Simulation summary

* Pt5Ti3 (P4/mmm, #123), (110) slab, 9.3 Å thick film: SevenNet-0 (machine-learned potential) specific surface energy 0.98 J/m2
* LiPF6 (Fm-3m, #225), (110) slab, 12.9 Å thick film: optB88-vdW (remark: doubtful: it includes the strain energy of another functional's geometry) specific surface energy 0.34 J/m2
* WTa5 (P4/mmm, #123), (110) slab, 4.6 Å thick film: r²SCAN+SOC specific surface energy 2.75 J/m2
* Bi2In2Au3 (C2/m, #12), (110) slab, 4.1 Å thick film: r2SCAN (remark: doubtful: the cells may differ in a second way, such as a distortion that only some of them made, so their differences needn't come from the stated change) specific surface energy 0.58 J/m2
* Ga2AgAu4La (R-3m, #166), (11-20) slab, 11.1 Å thick film: PBEsol specific surface energy 0.96 J/m2
* RhZrMg (P4/nmm, #129), (100) slab, 16.2 Å thick film: PBEsol specific surface energy 1.96 J/m2
* V2MoCr (Fm-3m), (110) surface, 10.5 Å film: MS0 (remark: doubtful: it includes the strain energy of another functional's geometry) specific surface energy 3.03 J/m2
* RhCaSb2 (P4/nmm, #129), (100) slab, 8.6 Å thick film: PBEsol specific surface energy 0.73 J/m2
* Mg2PtSn (P4/mmm), (110) surface, 8.9 Å film: LDA specific surface energy 1.09 J/m2
* Bi2Ni (Pa-3, #205), (110) slab, 6.9 Å thick film: PBEsol specific surface energy 0.56 J/m2
* chalcopyrite BeGeAs2, (110) slab, 15.3 Å thick film: LDA (remark: doubtful: it includes the strain energy of another functional's geometry) specific surface energy 1.05 J/m2
* Al4Cu5 (I4/mmm, #139), (110) slab, 11.1 Å thick film: r2SCAN specific surface energy 1.53 J/m2